Calculated properties

amorphous SiO2 with 4.1 OH per nm², band of the Si-O stretch of OH bonded to Si (mixed with the bend of OH bonded to Si; motion of the slab's own bonds; the higher in wavenumber of 2 such; 2 modes per cell) at the reacting site before the step O-H* + (O)2MoCl3* → (O)3MoCl2* + HCl (earlier: MoCl5 binds at O-H and loses Cl as HCl, then the grafted group loses Cl as HCl to another O-H), 1.5 nm² cell by GGA-PBEsol (remark: one small patch, and a learned potential made the glass) → mean length of the stretching bonds 1.637 Å